crystal	space group	functional	result
triclinic Cs₃Fe₂W₉O₃₀	P1, No. 1	r2SCAN+U	volume 15.4 Å³ per atom
rhombohedral SrCaNCl	R3̄m, No. 166	HSE06	calculated band gap 3.13 eV